Ge₅S₆ [C2/m, monoclinic]
functional: DFT (PBEsol)
cell volume per atom: 19.2 Å3/atom

CsK₂RhO₂ [I4/mmm, tetragonal], (001) plane strained biaxially by +3%
functional: PET-OMat-S+D3(BJ) (machine-learned potential)
cell volume per atom: 24.4 Å3/atom

FrCrS₂ [R3̄m, rhombohedral], ↑↑ spin arrangement
functional: BLYP+U
cell volume per atom: 26.6 Å3/atom

K3Ag2AuAs2 [P21/m]
functional: DFT (PBEsol)
cell volume per atom: 26.8 Å3/atom

Ti₂Ag [I4/mmm, tetragonal]
functional: r2SCAN meta-GGA
cell volume per atom: 17.1 Å3/atom

PbCd₃SeTe₃ [Pmm2, orthorhombic], (001) plane strained biaxially by +0.5%
functional: DFT (PBEsol)
cell volume per atom: 35.5 Å3/atom

MgHfZnCd [Pmmm, orthorhombic]
functional: r2SCAN meta-GGA
cell volume per atom: 19.0 Å3/atom

Mn₂IrO₄ [Cmmm, orthorhombic]
functional: MACE-MPA-0 (machine-learned potential)
remark: doubtful: it relaxed to a cell whose proportions differ from the given one's by over 8%
cell volume per atom: 12.8 Å3/atom

Pb2SnS3 [Pmmn]
functional: DFT (PBEsol)
cell volume per atom: 25.1 Å3/atom

ordered Mg₀.₂₅Cd₀.₂₅Zn₀.₅S [R3m, rhombohedral], (0001) plane strained biaxially by +0.75%
functional: PET-OMAD-S (machine-learned potential)
cell volume per atom: 21.6 Å3/atom

ZrIrSi [Pnma, orthorhombic]
functional: PET-OMAD-S (machine-learned potential)
cell volume per atom: 15.8 Å3/atom

SrWF₆ [P312, trigonal]
functional: r2SCAN meta-GGA
cell volume per atom: 16.9 Å3/atom

Cd₃STe₂ [Imm2, orthorhombic], (001) plane strained biaxially by -3%
functional: SevenNet-l3i5 (machine-learned potential)
cell volume per atom: 32.0 Å3/atom

InAl₄N₂P₃ [I4̄m2, tetragonal]
functional: DFT (PBEsol)
cell volume per atom: 16.5 Å3/atom

Zn₄NiCuGa₂ [P4/mmm, tetragonal]
functional: HSE06 hybrid DFT
cell volume per atom: 14.3 Å3/atom

AlS₂ [P1̄, triclinic]
functional: HSE06+D3
cell volume per atom: 23.3 Å3/atom